DFT results

We ran r²SCAN+D3(BJ) on α-arsenic tritelluride (C2/m) and found that its mean nearest-neighbour (NN) distance of arsenic for a coordination number of 3 is 2.749 Å.

When Cs2Ga2BiAsO (Cm) is calculated with DFT-HSE06, the mean nearest-neighbour (NN) distance of arsenic for a coordination number of 3 is 2.593 Å and the mean nearest-neighbour (NN) distance of bismuth for a coordination number of 3 is 2.780 Å.